{"compound": "an O vacancy near the interface of Al2O3 on Ge(001)", "system": "0.4 Å into the amorphous Al2O3 from interface 1, the upper (001) face of Ge against Al2O3", "method": "DFT-HSE06", "remark": "one site in one model; one charge is only metastable; includes a wider rearrangement of the stack; the carrier is trapped on other atoms nearby; its rebonding leaves an atom further out short of a bond; this method missed its lab check", "energy of the 0/-1 charge transition level above the valence-band maximum of germanium [eV]": 1.17, "energy of the 0/-2 charge transition level above the valence-band maximum of germanium [eV]": 0.88}
{"compound": "amorphous-phase In2O3", "system": "In atom (bonded to 5 O; to 6 O without the defect; 2.52 Å from the defect) at an O vacancy (charge +2; the missing O was bonded to 4 In; nearest metals In at 2.5 Å, In at 2.5 Å, In at 2.5 Å, In at 2.7 Å and In at 3.5 Å)", "method": "HSE06 on r2SCAN geometries", "remark": "such values missed their lab check, which had only other elements; a learned potential made the glass", "¹¹⁵In nuclear quadrupole coupling constant (C_Q) [MHz]": -290}
{"compound": "AlH3* + NiCl2* -> AlH3Cl* + NiCl* on Al-terminated NiAl (100)", "method": "harmonic transition-state theory on rev-vdW-DF2", "remark": "this method missed its lab check on barriers", "base-10 logarithm of the per-site forward rate constant in s⁻¹ at 200 °C and unit coverages": 7.7, "base-10 logarithm of the per-site forward rate constant in s⁻¹ at 300 °C and unit coverages": 8.7, "base-10 logarithm of the per-site forward rate constant in s⁻¹ at 400 °C and unit coverages": 9.4, "300 °C reverse rate constant per site at unit coverages, log10(k/s⁻¹)": 8.5}
{"compound": "SiC (carborundum)", "space_group": "P63mc", "system": "substitutional W on the Si site at the C core of the basal 90° Shockley partial dislocation, 4H polytype, Burgers vector 1/3⟨1-100⟩, line along ⟨11-20⟩, glide plane (0001), core structure: glide set, with the double-period reconstruction, one defect per 12.3 Å of line", "method": "HSE06 on r2SCAN geometries", "remark": "not checked against measurements", "stable q (core site, E_F − E_V = E_g/2) [e]": 0.00, "most stable charge state in the bulk with the Fermi level at mid-gap [e]": 1, "charge transition level ε(+2/0) at the dislocation core, relative to the bulk VBM [eV]": 0.71, "charge transition level ε(0/-1) at the dislocation core, relative to the bulk VBM [eV]": 2.18, "ε(+2/+1) − E_VBM in the bulk [eV]": 1.03, "ε(+1/0) − E_VBM in the bulk [eV]": 1.69}